Computed values

When ordered AlP0.2As0.8 in R3m (constrained to the Ga5PAs4 lattice) is calculated with r²SCAN, the mean distance to the nearest neighbour is 2.424 Å and the mean distance from the Al site to its 4 nearest neighbours is 2.435 Å.